Simulation summary

compound; space group; theory; volume [Å³/atom]
rhombohedral VNaCs2F6; No. 166; r2SCAN; 17.2